Simulation summary

Task: estimate the DFT-PBEsol result for Ti2Ta3N5 in R-3m (at 20 GPa).
Answer: calculated band-gap energy 0.00 eV

Task: estimate the DFT-PBE result for K2MgHfO4 in C2/m (-1% axial strain in the [001] direction).
Answer: cell volume per atom 14.0 Å³ per atom

Task: estimate the PET-OMAD-S (machine-learned potential) result for AuAg2In2 in Aea2 (remark: without LO-TO splitting).
Answer: ω_max(Γ) 181 cm⁻¹

Q: What does PET-MAD-S 1.6 (machine-learned potential) give for TiNb in Cmmm (+3% isotropic strain within the (010) plane) (remark: doubtful: it relaxed to a cell whose proportions differ from the given one's by over 8%)?
A: The cell volume per atom is 18.0 Å³ per atom.